Computed values

Al3Ni (space group Pnma, orthorhombic), C-vacancy pair (C_i–V_Ni) by PBEsol (remark: not checked against measurements; a host atom left its site as it relaxed) -> E_f − E_f,min for C sites, Al-rich limit bounded by zero native defect formation energy 0.00 eV, E_f − E_f,min for C sites, Ni-rich limit bounded by zero native defect formation energy 1.43 eV, E_f − E_f,min for C sites at mid-range chemical potentials 0.51 eV
HfSi2 (space group Cmcm), interstitial C next to a vacancy of Hf by PBEsol (remark: not checked against measurements) -> E_f − E_f,min for C sites, Hf-rich limit bounded by zero native defect formation energy 2.75 eV, E_f − E_f,min for C sites, Si-rich limit bounded by zero native defect formation energy 0.00 eV, E_f − E_f,min for C sites at mid-range chemical potentials 0.91 eV
palladium monosilicide (space group Pnma, orthorhombic), C interstitial (C_i) by r²SCAN (remark: not checked against measurements; a lower pair with a displaced host atom isn't counted) -> E_f − E_f,min for C sites, Pd-rich limit bounded by zero native defect formation energy 0.18 eV